Q: What does r2SCAN+rVV10 give for the band of the antisymmetric C-H stretch of CH3 bonded to Si (6 modes per cell) at the reacting site after the step Si-H* + SiMe3(NMe2) → Si-SiMe3* + HNMe2 on dimerized Si(100) slab (2×1 reconstruction, one terminal H per dimer atom) (cell area 1.2 nm²) (remark: the product may have lower forms)?
A: The mean length of the bonds involved in the stretch is 1.093 angstrom and the axial component of the bond's Cartesian interatomic force constant is 30.2 eV/Å².

Task: estimate the GGA-PBEsol result for the band of the symmetric C-H stretch of CH2 bonded to C and Si (one mode per cell) at the reacting site after the step O-H* + Si(nPr)(OMe)3 → O-Si(nPr)(OMe)2* + MeOH on α-cristobalite SiO2(101) with 4.9 single silanols per nm² (1.6 nm² cell) (remark: the product may have lower forms).
Answer: mean length of the bonds involved in the stretch 1.108 angstrom

Task: estimate the rev-vdW-DF2 result for the band of the antisymmetric Mo-F stretch of F bonded to Mo (mixed with the wag of NH2 bonded to Si; motion of the slab's own bonds; 5 modes per cell) at the reacting site before the step N-MoF5* + NH3 → N-MoF4(NH2)* + HF (earlier: MoF6 binds at N-H and loses F as HF; one surface proton had also moved) on (0001) surface of β-Si3N4 bearing 6.0 NH2 and 6.0 NH per square nanometer (cell area 1.5 nm²).
Answer: mean length of the bonds involved in the stretch 1.912 angstrom

Task: estimate the rev-vdW-DF2 result for the band of the O-H stretch of OH bonded to two Al (the higher in wavenumber of 2 such; 3 modes per cell) at the reacting site before the step O-H* + SiMe2(NMe2)2 → O-SiMe2(NMe2)* + HNMe2 on hydroxylated α-Al2O3(0001), with 15.3 bridging OH per nm² (1.4 nm² cell).
Answer: mean length of the bonds involved in the stretch 0.968 angstrom

Task: estimate the rev-vdW-DF2 result for the band of the Ge-H stretch of GeH bonded to three Ge (one mode per cell) at the reacting site before the step AsH3(g) → AsH2* + H* (at two bonded surface atoms (bare Ge and bare Ge)) on otherwise hydrogen-covered germanium (110) face (cell area 1.4 nm²).
Answer: mean length of the bonds involved in the stretch 1.566 angstrom

Q: What does r2SCAN+rVV10 give for the band of the O-H stretch of OH bonded to Hf (one mode per cell) at the reacting site before the step OH* + EtSH → SEt* + H2O on hydroxylated monoclinic HfO2(-111), with 2.3 terminal OH and 2.3 bridging OH per nm² (1.3 nm² cell)?
A: The mean length of the bonds involved in the stretch is 0.961 angstrom and the axial component of the bond's Cartesian interatomic force constant is 49.7 eV/Å².

Q: What does GGA-PBEsol give for the band of the Al-O stretch of OH2 bonded to Al (mixed with the motion of the slab's own bonds; 2 modes per cell) on OH/H2O-terminated AlN(0001) (3:1 ratio, all surface Al atoms capped) (cell area 1.0 nm²) (remark: the slab has an unscreened polarization field)?
A: The mean length of the bonds involved in the stretch is 1.839 angstrom.